r2SCAN+U with independent particles and r2SCAN+U's gap, where absorption reaches 1 per μm gives orthorhombic LaTiO3 (Pnma) (remark: by direct transitions alone, 0.27 eV above the indirect gap) an absorption onset (α = 1 μm⁻¹) of 1.31 eV.

r²SCAN gives stishovite (silicon dioxide) (P4₂/mnm, #136) a ρ of 4.27 g/cc and a cohesive energy per atom of 6.33 eV per atom. In the lab, it shows a density of 4.28 g/cm³ (stishovite, ambient conditions) and a cohesive energy of 1809.7 kJ/mol (stishovite, 298 K, enthalpy of atomisation from thermochemical data).

r2SCAN+rVV10 with the gap of HSE06, with independent particles predicts that lithium orthothiophosphate (Pmn2₁, #31) has a film extinction coefficient at 193 nm of 1.20 and a thin-film refractive index (n) at λ = 193 nm of 2.52.

r²SCAN predicts that YSbS₃ (Pnma, #62) has a cell volume per atom of 23.5 A^3/atom.